Q: What does DFT (PBEsol) give for the (100) surface of TiIrAl2 [I-4m2] (11.7 Å film)?
A: The work function is 4.41 eV.

Task: estimate the HSE06 hybrid DFT result for a (100)-oriented surface of V3Ru5 [No. 55] (film thickness 5.2 Å).
Answer: work function 4.37 eV

Q: What does HSE12s give for a (110)-oriented surface of Fe2CoPd3 [No. 123] (film thickness 5.6 Å) (remark: doubtful: the cells may be in different spin or electronic states, so their differences needn't come from the stated change)?
A: The work function is 4.27 eV.

Task: estimate the SG4 result for a (100)-oriented surface of Sc5GeTe5 [No. 12] (film thickness 6.0 Å).
Answer: work function 3.99 eV